Computed values

U₂SbN₂(101) (I4/mmm), 3.6 Å film by DFT-LDA => N(E) within ~0.2 eV of EF 2.652 states/eV per atom, spin polarization ratio near the Fermi energy 98.96 %, largest atomic spin magnetic moment 1.146 μB
Rh₂NiAl(110) (Fm-3m), 4.2 Å film by HISS => magnetization M 0.56 μB/atom
PdPtSi (P4/nmm) by r²SCAN => mean atomic volume 15.1 A^3/atom
AgCu₃(001) (Imma), 14.8 Å film by HSE (remark: doubtful) => N(E) within ~0.2 eV of EF 0.222 states/eV per atom